Calculated properties

formula & case & functional & remark & ΔG‡(25 °C, largest rise from reactants or any earlier minimum) [kJ mol⁻¹] & log10 of the pseudo-first-order Eyring rate constant per bond in s⁻¹ at 25 °C and 1 mol/L etchant & log_10 of the per-bond second-order Eyring rate constant (M⁻¹ s⁻¹) at 25 °C in the dilute limit \\
\hline
the aqueous cleavage of the Si-Ge bond of Si(GeH3)(OH)F-GeH3 (a cluster model of SiGe) by HF & 3 further explicit waters, etchant at 1 mol/L, associative path & ωB97M-V/SMD//B3LYP-D4 & this method missed its lab check; ωB97M-V's barriers for Ge and SiGe are far above those from measured etch rates & 57.1 & 2.8 & 2.8 \\